Computed values

[LAK] Sn3Si2Ge5 (R3m): DOS within ~0.4 eV of EF = 0.030 states/eV per atom
[r²SCAN+SOC] W4MoN5 (Amm2), Zr-on-W substitution (ZrW) (site 3 of 4), dopant: Zr, 12.5%: DOS within ~0.4 eV of EF = 0.472 states/eV per atom